formula & space group & system & method & remark & result \\
\hline
CaCuFeGe2 & I-4m2, tetragonal & - & PBEsol & not the ground state & mean density of states in a window of roughly ±0.2 eV centred on E_F 0.699 states/eV per atom; degree of spin polarisation around E_F -30.47 %; largest atomic spin magnetic moment 1.973 μB; magnetocrystalline anisotropy constant K (K > 0 for an easy axis) -1.341 MJ/m³; orbital magnetic moment μ_L of the most magnetic species 0.068 μB \\
CuCoCl3I & P1, triclinic & - & PBEsol & - & mean density of states in a window of roughly ±0.2 eV centred on E_F 0.767 states/eV per atom; degree of spin polarisation around E_F -71.73 %; largest atomic spin magnetic moment 2.457 μB \\
Mn2S3 & R-3c, rhombohedral & - & vdW-DF-C09 & - & mean density of states in a window of roughly ±0.2 eV centred on E_F 0.571 states/eV per atom; largest atomic spin magnetic moment 2.091 μB \\
Nb2NiAl3 & R-3m & - & PBEsol+SOC & - & mean density of states in a window of roughly ±0.2 eV centred on E_F 0.615 states/eV per atom \\
YAu4In & Cmmm, orthorhombic & at the lattice parameters of YZn4In & r²SCAN & - & mean density of states in a window of roughly ±0.2 eV centred on E_F 0.452 states/eV per atom \\
Ir2RhCo4Ni & P4/mmm, tetragonal & - & PBEsol & - & mean density of states in a window of roughly ±0.2 eV centred on E_F 1.602 states/eV per atom; degree of spin polarisation around E_F -8.84 %; largest atomic spin magnetic moment 0.955 μB; orbital magnetic moment μ_L of the most magnetic species 0.069 μB; modulus of rigidity (Hill average) 152.9 GPa; Hill Young's modulus E_H 379.3 GPa \\
Ru2Si & Fm-3m, cubic & - & r2SCAN-L & - & mean density of states in a window of roughly ±0.2 eV centred on E_F 1.142 states/eV per atom; mean magnitude of the group velocity on the Fermi surface 4.768 10⁵ m/s \\
Ta3Pd & Cmcm, orthorhombic & - & GAM & - & mean density of states in a window of roughly ±0.2 eV centred on E_F 0.902 states/eV per atom \\
MnCr4Al & F-43m, cubic & at the lattice parameters of WCr4Al & PBEsol & - & mean density of states in a window of roughly ±0.2 eV centred on E_F 0.842 states/eV per atom; degree of spin polarisation around E_F 30.68 %; largest atomic spin magnetic moment 2.077 μB \\
Sc4RhCo2Hg & R-3m, rhombohedral & +2.4% equibiaxial strain in (0001) & r²SCAN & - & mean density of states in a window of roughly ±0.2 eV centred on E_F 0.635 states/eV per atom; degree of spin polarisation around E_F -8.24 %; largest atomic spin magnetic moment 1.680 μB \\
NaCl-type HgO & - & initial space group I4/mmm & r²SCAN & - & mean density of states in a window of roughly ±0.2 eV centred on E_F 0.375 states/eV per atom; mean magnitude of the group velocity on the Fermi surface 3.023 10⁵ m/s; ΔE relative to the B1 phase 0.00 meV atom⁻¹ \\
YScAu2Si2 & P3m1, trigonal & at 12 GPa & PBEsol & - & mean density of states in a window of roughly ±0.2 eV centred on E_F 0.306 states/eV per atom \\